Calculated properties

| Crystal | Symmetry | Method | net spin moment [μB/atom] |
|---|---|---|---|
| hexagonal ScH$_{2}$Br | P$\bar{6}$m2, hexagonal | r2SCAN | 0.00 |